Calculated properties

Compound & Case & Theory & Remark & Result \\
\hline
ligand-exchange equilibrium [TeO(OH)$_{2}$(H$_{2}$O)] + H$_{4}$SiO$_{4}$ ⇌ [Te(H$_{3}$SiO$_{4}$)(OH)$_{3}$] + H$_{2}$O in water & ligand, in any protonation state: silicate & r2SCAN-D4/SMD//B3LYP-D4 with no outer waters & not checked against measurements, and ωB97M-V/SMD's mean absolute error on binding constants is 9.3 log units & common logarithm of the reaction equilibrium constant at 25 °C 0.9 \\
reaction of [NbO(OH)₃(H₂O)₂] with C₂H₄O₂ in water to give [NbO(C₂H₃O₂)(OH)₂(H₂O)₂] and H₂O & ligand, in any protonation state: acetate & ωB97M-V/SMD//B3LYP-D4 with no outer waters & not checked against measurements, and ωB97M-V/SMD's mean absolute error on binding constants is 9.3 log units & common logarithm of the reaction equilibrium constant at 25 °C 2.0; standard Gibbs free energy of reaction at 25 °C -11.6 kJ/mol \\
[WO$_{4}$]²⁻(aq) + C$_{4}$H$_{6}$O$_{5}$(aq) ⇌ [WO$_{2}$(C$_{4}$H$_{3}$O$_{5}$)(OH)]²⁻(aq) + H$_{2}$O & ligand, in any protonation state: L-malate & PBE0-D3(BJ)/SMD//B3LYP-D4 with 12 explicit outer waters & not checked against measurements, and ωB97M-V/SMD's mean absolute error on binding constants is 2.5 log units & common logarithm of the reaction equilibrium constant at 25 °C 5.4 \\
the aqueous equilibrium [Ge(OH)5]⁻ + C2H4O3 ⇌ [Ge(C2H2O3)(OH)3]⁻ + 2 H2O & ligand, in any protonation state: glycolate & ωB97M-V/SMD//B3LYP-D4 with no outer waters & not checked against measurements, and ωB97M-V/SMD's mean absolute error on binding constants is 9.3 log units & common logarithm of the reaction equilibrium constant at 25 °C 11.5; standard Gibbs free energy of reaction at 25 °C -65.8 kJ/mol \\
the aqueous equilibrium [ReO3(OH)(H2O)] + C6H6O2 ⇌ [ReO3(C6H5O2)(H2O)] + H2O & ligand, in any protonation state: catecholate & ωB97M-V/SMD//B3LYP-D4 with 12 explicit outer waters & not checked against measurements, and ωB97M-V/SMD's mean absolute error on binding constants is 2.5 log units; a species may have a lower form; a species often fell apart among outer waters & common logarithm of the reaction equilibrium constant at 25 °C 2.0; standard Gibbs free energy of reaction at 25 °C -11.4 kJ/mol \\
[Mo(OH)$_{4}$(H$_{2}$O)$_{2}$](aq) + C$_{3}$H$_{4}$O$_{4}$ ⇌ [MoO(C$_{3}$H$_{2}$O$_{4}$)(H$_{2}$O)$_{3}$](aq) + 2 H$_{2}$O & ligand, in any protonation state: malonate & ωB97M-V/SMD//B3LYP-D4 with no outer waters & not checked against measurements, and ωB97M-V/SMD's mean absolute error on binding constants is 9.3 log units & common logarithm of the reaction equilibrium constant at 25 °C 11.5; standard Gibbs free energy of reaction at 25 °C -65.4 kJ/mol \\
[Hf(OH)$_{6}$]²⁻(aq) + C$_{6}$H$_{6}$O$_{3}$(aq) ⇌ [Hf(C$_{6}$H$_{5}$O$_{3}$)(OH)$_{5}$]²⁻(aq) + H$_{2}$O & ligand, in any protonation state: maltolate & PBE0-D3(BJ)/SMD//B3LYP-D4 with 12 explicit outer waters & not checked against measurements, and ωB97M-V/SMD's mean absolute error on binding constants is 2.5 log units; a structure keeps a stray imaginary mode & common logarithm of the reaction equilibrium constant at 25 °C 5.5 \\
the aqueous equilibrium [As(H3SiO4)(OH)2] + H4SiO4 ⇌ [As(H3SiO4)2(OH)] + H2O & ligand, in any protonation state: silicate & PBE0-D3(BJ)/SMD//B3LYP-D4 with no outer waters & not checked against measurements, and ωB97M-V/SMD's mean absolute error on binding constants is 9.3 log units & common logarithm of the reaction equilibrium constant at 25 °C -0.7 \\